DFT (LDA) predicts that Ba4SeTe3 in No. 65 has a hole mass (harmonic mean over directions) of 0.431 m_e.
DFT (PBEsol) predicts that a neutral F vacancy (site 1 of 4) in BaBr2F8 in I-4 (44-atom cell, from the pure elements) has a defect formation energy of 2.37 eV.
hybrid DFT (HSE06) gives the (1 0 0) facet of Ta5Pt in No. 12 (9.6 Å thick film) (remark: doubtful: it includes the strain energy of another functional's geometry) a surface energy of 3.74 J/m2.
hybrid DFT (HSE06) gives the (001) surface of La2PdAs in Cmcm (6.5 Å film) (remark: doubtful: it includes the strain energy of another functional's geometry) a surface energy of 1.09 J/m2.